First-principles data

According to PBE, Li8OTe3 (space group Pm-3m) (remark: without LO-TO splitting) has a top optical phonon of 477 cm-1.